Computed values

Q: What does transition-state theory on HSE06-D3(BJ)//r2SCAN+rVV10 give for the reaction Mo(CO)6 → Mo(CO)5* + CO at a full inhibitor layer of methanesulfonic acid (bound by MeSO3H + OH* → CH3SO3* + H2O; 3.6 per nm²), less one molecule per cell, on amorphous Al$_{2}$O$_{3}$ film surface with an areal OH density of 7.2/nm² (1.11 nm² supercell, gas pressure 10 Pa) (remark: not checked against measurements; from a constrained structure, not a true saddle; one patch of a glass that a learned potential made; the slab has a lower form; with estimated vibrations)?
A: The decadic logarithm of the rate coefficient in s⁻¹ for reaction out of the adsorbed state at 250 °C is -4.5.

Q: What does transition-state theory on HSE06-D3(BJ)//r2SCAN+rVV10 give for the reaction O-H* + HfCp2Cl2 → O-Hf(C5H5)Cl2* + CpH (HfCp2Cl2 = dichlorobis(cyclopentadienyl)hafnium) at a full inhibitor layer of bis(dimethylamino)dimethylsilane (bound by SiMe2(NMe2)2 + H* → SiC4H12N* + C2H7N; 1.7 per nm²) on amorphous HfO$_{2}$ film surface with an areal OH density of 6.7/nm² (1.19 nm² supercell, gas pressure 10 Pa) (remark: not checked against measurements; from a constrained structure, not a true saddle; one patch of a glass that a learned potential made; with estimated vibrations)?
A: The decadic logarithm of the rate coefficient in s⁻¹ for reaction out of the adsorbed state at 250 °C is -13.7.

Task: estimate the transition-state theory on rev-vdW-DF2//r2SCAN+rVV10 result for the reaction Hf(NMe2)4 → Hf(NMe2)3* + NMe2* (Hf(NMe2)4 = tetrakis(dimethylamido)hafnium) at a full inhibitor layer of 3-hexyne (bound by hexyne → C6H9* + ½ H2; 3.4 per nm²), less one molecule per cell, on clean (0001) facet of Co (1.47 nm² supercell, gas pressure 10 Pa) (remark: not checked against measurements; from a constrained structure, not a true saddle; with estimated vibrations).
Answer: decadic logarithm of the rate coefficient in s⁻¹ for reaction out of the adsorbed state at 250 °C -11.5

Task: estimate the transition-state theory on optB88-vdW//r2SCAN+rVV10 result for the reaction O-[C4H12NSi]* + HfCp2Me2 → O-Hf(C5H5)2Me* + [C4H12NSi]Me (HfCp2Me2 = bis(cyclopentadienyl)dimethylhafnium) at a full inhibitor layer of bis(dimethylamino)dimethylsilane (bound by SiMe2(NMe2)2 + H* → SiC4H12N* + C2H7N; 2.1 per nm²) on amorphous SiO$_{2}$ film surface with an areal OH density of 4.1/nm² (1.45 nm² supercell, gas pressure 10 Pa) (remark: not checked against measurements; a higher saddle may lie on the way; from a constrained structure, not a true saddle; one patch of a glass that a learned potential made; the slab has a lower form; with estimated vibrations).
Answer: decadic logarithm of the rate coefficient in s⁻¹ for reaction out of the adsorbed state at 250 °C -16.8

Q: What does transition-state theory on optB88-vdW//r2SCAN+rVV10 give for the reaction Mo(CO)6 → Mo(CO)5* + CO* at a full inhibitor layer of HCOOH (bound by HCOOH → CHO2* + ½ H2; 7.2 per nm²) on bare Mo(110) (1.54 nm² cell, gas at 10 Pa) (remark: not checked against measurements; the inhibitors move aside, over an unknown barrier; with estimated vibrations)?
A: The decadic logarithm of the rate coefficient in s⁻¹ for reaction out of the adsorbed state at 250 °C is -21.0.

Task: estimate the transition-state theory on ωB97M-V//r2SCAN+rVV10 result for the reaction [C2H3O2]* + HfCp(NMe2)3 → NMe2* + [C2H3O2]Hf(C5H5)(NMe2)2 (HfCp(NMe2)3 = (cyclopentadienyl)tris(dimethylamido)hafnium) at a full inhibitor layer of acetic acid (bound by AcOH + NH2* → C2H3O2* + NH3; 4.3 per nm²) on amorphous Si3N4 with 4.3 NH2 and 4.3 NH per nm² (1.16 nm² cell, gas at 10 Pa) (remark: not checked against measurements; a higher saddle may lie on the way; its edge-sharing tetrahedra may be unusually reactive; one patch of a glass that a learned potential made; the slab has a lower form; with estimated vibrations).
Answer: decadic logarithm of the rate coefficient in s⁻¹ for reaction out of the adsorbed state at 250 °C -18.1

Task: estimate the transition-state theory on optB88-vdW//r2SCAN+rVV10 result for the reaction NiCp2 → Ni(C5H5)* + C5H5* (NiCp2 = bis(cyclopentadienyl)nickel) on clean (0001) facet of Ru (1.01 nm² supercell, gas pressure 10 Pa) (remark: r2SCAN+rVV10 missed its lab check on sticking probabilities; a higher saddle may lie on the way; crowded by its periodic images; the adsorbed molecule has a nearly broken bond; with estimated vibrations).
Answer: decadic logarithm of the rate coefficient in s⁻¹ for reaction out of the adsorbed state at 250 °C 10.2

Task: estimate the transition-state theory on optB88-vdW//r2SCAN+rVV10 result for the reaction [C4H7O]* + Mo(CO)6 → [C4H7O]Mo(CO)5* + CO at a full inhibitor layer of butanal (bound by butanal → C4H7O* + ½ H2; 4.0 per nm²) on clean (110) facet of W (1.48 nm² supercell, gas pressure 10 Pa) (remark: not checked against measurements; from a constrained structure, not a true saddle; with estimated vibrations).
Answer: decadic logarithm of the rate coefficient in s⁻¹ for reaction out of the adsorbed state at 250 °C -8.1

Q: What does transition-state theory on optB88-vdW//r2SCAN+rVV10 give for the reaction HfCp(NMe2)3 → Hf(C5H5)(NMe2)2* + NMe2* (HfCp(NMe2)3 = (cyclopentadienyl)tris(dimethylamido)hafnium) at a full inhibitor layer of acetylacetone (enol) (bound by Hacac → C5H7O2* + ½ H2; 2.7 per nm²) on clean (111) facet of Cu (1.48 nm² supercell, gas pressure 10 Pa) (remark: not checked against measurements; a structure isn't fully relaxed; from a constrained structure, not a true saddle; the inhibitors move aside, over an unknown barrier; with estimated vibrations)?
A: The decadic logarithm of the rate coefficient in s⁻¹ for reaction out of the adsorbed state at 250 °C is -13.2.

Task: estimate the transition-state theory on rev-vdW-DF2//r2SCAN+rVV10 result for the reaction BuNH2 → C4H10N* + H* (by N-H scission, with the H going to the surface's N; BuNH2 = butylamine) on TiN (100), bare (1.16 nm² supercell, gas pressure 10 Pa) (remark: this method missed its lab check on sticking probabilities).
Answer: decadic logarithm of the rate coefficient in s⁻¹ for reaction out of the adsorbed state at 250 °C 4.1